Computed values

Ta substituting for Al at the Σ5 (310)[001] symmetric tilt grain boundary in L1_2-Al3Sc, Al-site substitution at the site of greatest compression, GB area per solute 1.06 nm²; DFT-r2SCAN (remark: not checked against measurements); segregation energy from a substitutional site in bulk Al3Sc (negative if bound) 0.20 eV